DFT-PBEsol predicts that Ni2Pd11InTe4 in P4/mmm has a crystallographic density D_x of 10.01 g/cm3, a formation energy with respect to competing phases of 41 meV atom⁻¹ and a total density of states (TDOS) at E_F of 0.59 per eV per atom.
r2SCAN+U predicts that chromium(II) orthosilicate (Cr2SiO4) in P4_2/mcm has a crystallographic density D_x of 3.91 g/cm3 and a formation energy with respect to competing phases of 116 meV atom⁻¹.
hybrid DFT (HSE06) predicts that Mg2Be(CN2)3 in Pc has a computed bandgap energy of 4.89 eV.
hybrid DFT (HSE06) predicts that Ra4AcThMo2O12 in Pm has a computed bandgap energy of 1.31 eV.
DFT (r2SCAN) gives Ag2Ir2O5 in P21/c a computed bandgap energy of 0.00 eV.
hybrid DFT (HSE06) predicts that Fe2GeO5 in P2/m has a largest local moment of 4.01 μB, a μ_0M_s of 0.00 T and a ferromagnetic stabilization energy relative to the lowest competing magnetic order of -229 meV per magnetic atom.
DFT (r2SCAN) gives the (101) surface of antimony tetroxide (SbO2) in C2 (remark: perhaps lowered by a distortion) a surface energy of 0.70 J/m2.
DFT (r2SCAN) predicts that Zr3Cd2B4(0001) surface in R-3m has a work function φ of 4.38 eV.
r2SCAN+U gives CoFe3V2O10 in P1 a modulus of rigidity (G) of 61 GPa and a Young's modulus (Y) of 162 GPa.
r2SCAN+rVV10 predicts that Au2WSiTe5 in P-1 has a volume per atom of 27.4 Å³ per atom.
G0W0 from HSE06 with spin-orbit coupling gives CdIn2GeAs4 in I-42m (start: HSE06) a G₀W₀ margin of the topological class of 0.46 eV and a signed inversion gap at the G0W0 level (negative when bands are inverted) of 0.46 eV.
r2SCAN+rVV10 predicts that CdGaAsO in P-1 has a crystallographic density D_x of 5.92 g/cm3, a formation energy with respect to competing phases of 97 meV atom⁻¹ and a cohesive energy E_c of 3.50 eV/atom.
r2SCAN+rVV10 gives BiGaZrO5 in Pbam a net magnetization of 0.00 μ_B/atom.
DFT (r2SCAN) predicts that Zr3C in R3 has a computed bandgap energy of 0.00 eV.
r2SCAN+rVV10 predicts that Fe2SBr2 in F222 has a volume per atom of 24.4 Å³ per atom.
hybrid DFT (HSE06) predicts that PbMgCd4O2(OH)6F4 in Pm has a computed bandgap energy of 2.31 eV.
r2SCAN+rVV10 predicts that Pt2Se in P-1 has an enthalpy of formation of -0.25 eV/atom.
DFT (r2SCAN) gives EuNi3N3 in P6/mmm a net magnetization of 0.70 μ_B/atom.
DFT (r2SCAN) gives SrCoSc2S6 in P6_3/mcm a volume per atom of 24.5 Å³ per atom.
DFT (r2SCAN) predicts that WGe2 in I4/mmm has a modulus of rigidity (G) of 154 GPa and a Young's modulus (Y) of 365 GPa.
DFT (r2SCAN) gives SrMn3HfN5 in C2/c a net magnetization of 0.00 μ_B/atom.
DFT (r2SCAN) gives NiSi2O6 in P4_2/mnm a volume per atom of 8.1 Å³ per atom.
DFT (r2SCAN) gives the (0001) surface of Cs6Ti7Te14 in R-3 a work function φ of 1.45 eV.
DFT (r2SCAN) predicts that ZnSiO2 in P1 has a net magnetization of 0.00 μ_B/atom.